Calculated properties

ordered Ba<sub>0.2</sub>Sr<sub>0.8</sub>O [R-3m]; r²SCAN+U; formation energy from the elements: -2.99 eV atom⁻¹